Computed values

PET-OMat-S (machine-learned potential) predicts that InGeGaTe3 [I4mm] (biaxially strained by -1% in the (100) plane) (remark: without LO-TO splitting) has a highest zone-center phonon of 145 cm-1.
r2SCAN gives Ba2Lu2O5 [P4/mmm] (biaxially strained by -1.5% in the (001) plane) (remark: without LO-TO splitting) a highest zone-center phonon of 712 cm-1.
PET-OMAD-S (machine-learned potential) gives Nb3W5 [I-4m2] (remark: without LO-TO splitting) a highest zone-center phonon of 246 cm-1.
r2SCAN gives ScBiSe3 [P21/m] (remark: without LO-TO splitting) a highest zone-center phonon of 273 cm-1.
HISS predicts that YSc3In2N6 [P3m1] (+4.5% biaxial strain in the (10-10) plane) (remark: without LO-TO splitting) has a highest zone-center phonon of 655 cm-1.
HSE06 predicts that CaAuAs [P-6m2] (remark: without LO-TO splitting) has a highest zone-center phonon of 180 cm-1.
HSE06 gives dinickel boride (Ni2B) [P63/mmc] (remark: without LO-TO splitting) a highest zone-center phonon of 665 cm-1.
PBEsol gives HfZrCu [I4mm] (remark: without LO-TO splitting) a highest zone-center phonon of 195 cm-1.
PBEsol predicts that LaCoGa3 [I4mm] (remark: without LO-TO splitting) has a highest zone-center phonon of 269 cm-1.
r2SCAN predicts that Mg4Si3GeN8 [P1] (remark: without LO-TO splitting) has a highest zone-center phonon of 938 cm-1.
r2SCAN+D3(BJ) gives BTe [P-3m1] (remark: without LO-TO splitting) a highest zone-center phonon of 999 cm-1.
BEEF-vdW predicts that LaGa2 [I41/amd] (remark: without LO-TO splitting) has a highest zone-center phonon of 225 cm-1.
HSE06 gives Fr2WOCl5 [I4mm] (remark: without LO-TO splitting) a highest zone-center phonon of 1003 cm-1.
HSEsol predicts that TiRh2Al [P4/mmm] (remark: without LO-TO splitting) has a highest zone-center phonon of 381 cm-1.
PBEsol predicts that MgPt2Al [I4/mmm] (in the unit cell of MgPt2In) (remark: without LO-TO splitting) has a highest zone-center phonon of 305 cm-1.
PBEsol gives KRbMg3GeP4 [P2] (uniaxial [001] strain of +2.4%) (remark: without LO-TO splitting) a highest zone-center phonon of 374 cm-1.
HSE06 predicts that CuBi3O6 [P2/m] (remark: without LO-TO splitting) has a highest zone-center phonon of 617 cm-1.
r2SCAN gives Ni2CuSn [I4/mmm] (remark: without LO-TO splitting) a highest zone-center phonon of 244 cm-1.
PBEsol predicts that NiCu2In [P4/mmm] (remark: without LO-TO splitting) has a highest zone-center phonon of 232 cm-1.
r2SCAN predicts that NaRa2O6Br [Fm-3m] (-1.5% biaxial strain in the (001) plane, other dimensions held) (remark: without LO-TO splitting) has a highest zone-center phonon of 640 cm-1.
PET-OMat-S (machine-learned potential) gives Li3UO4 [I4/mmm] (uniaxial [100] strain of +3%, laterally clamped) (remark: without LO-TO splitting) a highest zone-center phonon of 597 cm-1.
PBEsol gives Ti2CoSi [F-43m] (remark: without LO-TO splitting) a highest zone-center phonon of 338 cm-1.
r2SCAN gives InAl5AsSb5 [P3m1] (remark: without LO-TO splitting) a highest zone-center phonon of 360 cm-1.
MEAM (force field) predicts that rocksalt titanium monocarbide (uniaxial [110] strain of +0.5%) (remark: without LO-TO splitting) has a highest zone-center phonon of 698 cm-1.